Re at an Ta site in a-Ni50Ta50, arithmetic mean over sites; PBEsol on r²SCAN geometries (remark: the same calculation in r2SCAN missed its lab check; a learned potential made the glass; only 2 sites gave a value; sites were chosen for an easy hop of the host's atom); activation energy of the vacancy hop relative to Ta's own (barrier difference less binding): 1.18 eV